First-principles data

intermetallic ZrWFe4 (space group F-43m, cubic) was studied in r²SCAN, where its mean Bader charge (Zr) equals 1.52 e, its mean Bader charge (W) equals -0.24 e and its mean Bader charge (Fe) equals -0.32 e.